CdIn2 (space group Fm-3m)
functional: DFT (PBEsol)
remark: doubtful
mean Fermi velocity: 12.63 10⁵ m/s

LuNbSe4 (space group P-6m2), biaxially strained by +1% in the (0001) plane, cell otherwise fixed
functional: PBE+D3(BJ)
density of states within about 0.2 eV of the Fermi level: 1.115 states/eV per atom
energy relative to the unstrained cell: 2.225 meV/atom
mean in-plane stress, positive in tension: 1.294 GPa

SrHfMo2P6 (space group Pma2)
functional: PET-OMAD-S (machine-learned potential)
formation energy: -0.71 eV/atom

HgZn3S4 (space group P3m1), +2.25% shear strain between [1-100] and [11-20]
functional: DFT (PBEsol)
calculated band gap: 0.70 eV